{"formula": "Y2Co12P7", "sg": "P-6", "case": "S_P (site 1 of 3), 1 in 14", "xc": "r2SCAN", "remark": "doubtful: the cells may differ in a second way, such as a distortion that only some of them made, so their differences needn't come from the stated change", "unit-cell edge length a [Å]": 8.947, "unit-cell parameter c [Å]": 3.583, "ΔV_atom/V_atom [%]": -0.393}
{"formula": "(010)-oriented MgRhSi2 surface", "sg": "Cmcm", "case": "8.9 Å film", "xc": "HSE06", "calculated band gap Eg [eV]": 0.00}
{"formula": "ordered Mg0.75Cd0.25S", "sg": "P-43m", "case": "Tl_Cd, 1 in 8", "xc": "PBEsol+D3", "remark": "doubtful: it includes the strain energy of another functional's geometry", "ΔE_sub [eV]": 1.38}
{"formula": "Mg2Cd2Zn4Te3Se5", "sg": "Pm", "xc": "r2SCAN0", "remark": "doubtful: it includes the strain energy of another functional's geometry", "enthalpy of mixing ΔH_mix from the R3m end members MgCdZn2Te4 and MgCdZn2Se4 [meV atom⁻¹]": 36.06}
{"formula": "(100)-oriented NbZnGa surface", "sg": "P4/nmm", "case": "5.5 Å film", "xc": "r2SCAN+SOC", "remark": "doubtful", "DOS within ~0.2 eV of EF [states/eV per atom]": 0.601}
{"formula": "TiWMo4Cr2C8", "sg": "Fmm2", "xc": "PBEsol+DMFT", "largest paramagnetic-state d-shell local moment at long times [Bohr magnetons]": 0.097, "highest instantaneous on-site magnetic moment of the d electrons [Bohr magnetons]": 1.846, "mass enhancement m*/m": 1.087}
{"formula": "kotulskite (palladium monotelluride)", "case": "Ir_Pd, 1 in 16", "xc": "PBEsol", "DOS within ~0.4 eV of EF [states/eV per atom]": 0.511}
{"formula": "TiPd4Al3", "sg": "R-3m", "xc": "EAM (force field)", "remark": "without LO-TO splitting", "ω_max(Γ) [cm-1]": 231}
{"formula": "Zr3Ag5", "case": "(110) film, about 7 Å thick, with Mg for the outermost Ag", "xc": "PBEsol", "calculated band gap Eg [eV]": 0.00}
{"formula": "VCr2AlB4", "sg": "Pmmm", "case": "neutral N_i, 32-atom cell, from the pure elements", "xc": "BLYP", "remark": "doubtful: it includes the strain energy of another functional's geometry", "defect formation energy [eV]": 1.02}
{"formula": "IrPt7", "sg": "Fm-3m", "case": "neutral H interstitial, 32-atom cell", "xc": "r2SCAN", "DOS within ~0.4 eV of EF [states/eV per atom]": 1.384}
{"formula": "Pt3Pd2Zn4", "sg": "P-3m1", "case": "neutral V_Pd, 36-atom cell, from the pure elements", "xc": "r2SCAN+SOC", "defect formation energy [eV]": 1.15}